r²SCAN+rVV10 gives hexagonal CsVBr3 [P63/mmc, no. 194] a mass density of 4.59 g/cc and a cohesive energy of the solid of 3.70 eV atom⁻¹.
r²SCAN gives triclinic Th2Pt3Si [P-1, no. 2] a mass density of 14.32 g/cc, an energy relative to the most stable decomposition products of 49 meV per atom, a cohesive energy of the solid of 6.84 eV atom⁻¹ and a Fermi-level density of states of 0.63 per eV per atom.
r²SCAN+U predicts that tetragonal Ba2Sr5V2O11 [I4/mmm, no. 139] has a ΔEf of -2.96 eV atom⁻¹.
r²SCAN predicts that orthorhombic K2VO2(AsO4) [Pmc21, no. 26] has a cell volume per atom of 15.5 Å^3/atom.
HSE predicts that orthorhombic BaY2ZnO5 [Pnma, no. 62] has a theoretical electronic band gap of 4.71 eV.
r²SCAN gives ZrIr [Pnma] a net magnetic moment μ of 0.00 μB per atom.
r²SCAN gives trigonal Th3Zr2Pt5Sn5 [P3m1, no. 156] a mass density of 11.39 g/cc, an energy relative to the most stable decomposition products of 65 meV per atom and a cohesive energy of the solid of 6.03 eV atom⁻¹.
r²SCAN gives orthorhombic Hf3Ir3PbBi2 [Imm2, no. 44] a B0 of 148 GPa.
r²SCAN predicts that Hg3SnF6 [C2/m] has a ΔEf of -1.94 eV atom⁻¹.
r²SCAN+D4 gives As4O4F12 [C222] a cell volume per atom of 13.9 Å^3/atom.
r²SCAN+rVV10 predicts that Mg5(OH)10·18H2O [P1] has a cell volume per atom of 7.6 Å^3/atom.
the filling of voids (a learned potential's choice of filling) predicts that C15 Laves phase BaPd2 [Fd-3m] (element: H) has a hydrogen atoms accommodated per host formula unit of 0.5.